First-principles data

| Crystal | Symmetry | System | Theory | Remark | Result |
|---|---|---|---|---|---|
| hafnium iron hydride (HfFeH) | Pmma, #51 | - | SevenNet-l3i5 (machine-learned potential) | - | bulk modulus B$_{0}$ 170 GPa |
| zinc lead mercury sulfide (Zn$_{3}$PbHg$_{2}$S$_{6}$) | P1, #1 | on the lattice of Zn3CdHg2S6 | HSE06 | - | calculated electronic band gap 1.74 eV |
| In$_{4}$N$_{2}$PAs | Pmm2, #25 | at 1.5 GPa | PBEsol | - | volume per atom 20.2 Å3/atom |
| Zr$_{2}$Nb$_{2}$CN$_{3}$ | Imm2, #44 | - | r²SCAN | - | calculated electronic band gap 0.00 eV |
| titanium vanadium nitride (TiVN$_{2}$) | C2/m, #12 | +0.75% uniaxial strain along [001] | r²SCAN | - | longest center-to-vertex distance in the Ti coordination polyhedron 2.154 Å; ⟨ε$_{⊥}$⟩ -0.180 % |
| molybdenum cobalt nickel silicide (MoCo$_{2}$NiSi$_{5}$) | Cm, #8 | - | HSE06 | doubtful | calculated E$_{g}$^dir 0.922 eV |
| C$_{14}$H$_{4}$S$_{12}$ | P$\bar{1}$, #2 | -3% biaxial strain in the (001) plane, other dimensions held | r2SCAN+D3(BJ) | - | average electron effective mass 2.17 mₑ |
| Cs-Sr-Bi compound CsSrBi | P4/nmm, #129 | at 1 GPa | LDA | - | orientationally averaged effective hole mass (harmonic average) 0.701 mₑ |
| iron cobalt selenide (FeCo$_{2}$Se$_{4}$) | C2/m, #12 | - | optB88-vdW | - | net magnetic moment μ 0.40 Bohr magnetons per atom |
| cobalt tungsten germanide (Co$_{2}$WGe$_{3}$) | P$\bar{4}$m2, #115 | - | HSE06 | doubtful: it includes the strain energy of another functional's geometry | ΔE$_{f}$ 0.05 eV per atom |
| ordered CuCNSe$_{0.5}$S$_{0.5}$ | P3m1, #156 | - | SevenNet-l3i5 (machine-learned potential) | - | ΔE$_{f}$ 0.15 eV per atom |
| Ca-Pd-Ga compound CaPdGa | P2$_{1}$/c, #14 | - | r2SCAN+D3(BJ)-ATM | - | mean density of states in a window of roughly ±0.4 eV centred on E$_{F}$ 0.379 states/eV per atom |
| NaRb$_{2}$Ag$_{3}$BiSb | R3m, #160 | - | HSE06 | - | calculated E$_{g}$^dir 1.576 eV; orientationally averaged effective hole mass (harmonic average) 1.320 mₑ |
| VOBr2 | Immm | spins alternating (001) planes | rev-vdW-DF2 | - | net magnetic moment μ 0.00 Bohr magnetons per atom |
| NaLiSc2S4 | P3m1 | at 8 GPa | TASK | - | calculated E$_{g}$^dir 3.083 eV |
| titanium nitride (Ti$_{3}$N$_{2}$) | R$\bar{3}$c, #167 | - | revTPSS | - | mean density of states in a window of roughly ±0.2 eV centred on E$_{F}$ 0.421 states/eV per atom |